Computed values

BiSb2ScSe2Te4, ultrathin sheet
functional: SCAN
remark: doubtful: it includes the strain energy of another functional's geometry
alloy formation energy referenced to the corresponding BiSbSeTe2 and ScSbSeTe2 sheets: 13.01 meV per atom